First-principles data

[r²SCAN+rVV10] Tl2Mg3Cl8 (R-3m): net magnetization = 0.00 μ_B/atom
[r²SCAN+rVV10] Nb2TiC (Cmmm, No. 65): net magnetization = 0.00 μ_B/atom
[r2SCAN meta-GGA] FeAs2 (iron diarsenide) (Pnnm, No. 58), (0 0 1) surface, no spin: surface formation energy = 1.58 J m⁻²
[DFT (PBEsol)] GaCdSbTe (R3m, No. 160): average surface energy of the equilibrium crystal shape = 0.378 J m⁻², Wulff area ratio A_{hkl}/A_total for the dominant form = 50 %, equilibrium crystal shape (ECS) flatness = 1, elongation of the Wulff polyhedron = 1.03, sphericity of the equilibrium crystal shape = 0.91, nanoparticle formation energy (size 5 nm) = -0.123 eV atom⁻¹
[RPBE] ZrCuGe2 (P4/nmm), (112) surface (remark: on (112), C next to Cu, O to Zr): RPBE activation energy for CO2* dissociation = 0.43 eV, Ea(CO2(g) dissociative adsorption, RPBE) = 0.284 eV, DFT-RPBE transition state energy for dissociative chemisorption of CO2 = 0.28 eV
[r2SCAN meta-GGA] Ag2BaSiS4(0 0 1) surface (I-42m, No. 121) (remark: may be polar): surface formation energy = 0.75 J m⁻²
[r²SCAN+rVV10] La4SnTe3 (I4/mmm) (remark: 91% if the elements aren't told apart): Wulff area ratio A_{hkl}/A_total for the dominant form = 59 %
[HSE06 hybrid DFT] Ta3PrO9 (P21/m, No. 11) (remark: 4f levels left out): calculated direct gap Eg^dir = 4.92 eV, calculated E_gap with SO coupling = 4.68 eV
[r2SCAN meta-GGA] AgSi29N40 (P1), (100) surface (remark: may be polar): surface formation energy = 2.23 J m⁻²
[RPBE] TaMo8 (I4/mmm): H adsorption energy (RPBE) = -0.711 eV, ΔE_CO* (RPBE) = -1.53 eV, RPBE adsorption energy of H relative to that of CO = 0.82 eV
[r²SCAN+rVV10] BaScO3 (Pm-3m): bulk modulus = 131 GPa
[derived from HSE06, and from the study of doping limits (r²SCAN, against HSE06's band edges)] ordered Ga0.75Al0.25N (Pm, No. 6): separation of the n-type and p-type Fermi-level pinning energies = 4.30 eV